Simulation summary

With DFT-HSE06, we obtain for C on Si's site near the interface of nitrided SiO2 on the polar faces of 4H-SiC (1.1 Å into the 4H-SiC from interface 2, the C face, (000-1), of 4H-SiC against nitrided SiO2, at a site bonded to 2 C + 2 N, Fermi level at the VBM of 4H-SiC, against graphite and Si) (remark: one site in one model; includes a wider rearrangement of the stack; not checked against measurements) a formation energy (charge 0) of 5.14 eV.
Calculations on a Ti atom occupying an Al lattice site next to a Ca atom occupying an Al lattice site in aluminum nitride (spin-1/2 center with charge +1 and roughly C1 symmetry) with DFT-HSE06 yield a net spin on all the Al atoms of -0.01 electrons, a net spin on all the Ca atoms of 0.05 electrons, a net spin on all the N atoms of 0.96 electrons and a net spin on all the Ti atoms of 0.00 electrons.
Calculations on the nearest metal to an H on metal at an O vacancy holding one H (charge +1) in amorphous In-Ga-Zn oxide (In:Ga:Zn = 2:1:1) with HSE06 ΔSCF on r2SCAN geometries (remark: not checked against measurements; a learned potential made the glass; without the cell's charged background, about 0.2 eV higher per unit of positive charge; some sites include a lasting rearrangement of the glass) yield a core-level Zn 2p binding-energy shift (relative to its element's mean in the defect-free film, lowest of 7 sites where that is Zn) of 0.18 eV, a core-level Zn 2p binding-energy shift (relative to its element's mean in the defect-free film, highest of 7 sites where that is Zn) of 0.85 eV, a core-level Zn 2p binding-energy shift (relative to its element's mean in the defect-free film, mean over the 4 sites where it's bonded to 3 O and 1 H) of 0.47 eV and a core-level Zn 2p binding-energy shift (relative to its element's mean in the defect-free film, mean over the 3 sites where it's bonded to 4 O and 1 H) of 0.39 eV.
With LAK with a full core hole on r2SCAN geometries, we obtain for an O atom (of a hydroxyl; neighbours In at 2.17 Å (which has 5 O), In at 2.32 Å (6 O), In at 2.34 Å (6 O); H at 0.974 Å; 0.97 Å from the defect) at interstitial H (charge +1; as a hydroxyl; nearest metals Zn at 2.4 Å, In at 2.4 Å, In at 2.7 Å, In at 2.8 Å and In at 3.0 Å) in amorphous In-Ga-Zn oxide (In:Ga:Zn = 4:2:3) (1 eV broadening, energy scale calibrated to ZnO's measured peak) (remark: such values missed their lab check; a learned potential made the glass) an onset of the O K-edge absorption (where the cross-section reaches 0.25 Mb) of 533.29 eV, a centroid of the O K-edge absorption (over 528 to 548 eV) of 539.53 eV, a peak energy of the O K-edge absorption (1st of 4 peaks) of 534.9 eV, a peak energy of the O K-edge absorption (2nd of 4 peaks) of 539.0 eV, a peak energy of the O K-edge absorption (3rd of 4 peaks) of 542.1 eV and a peak energy of the O K-edge absorption (4th of 4 peaks) of 546.8 eV.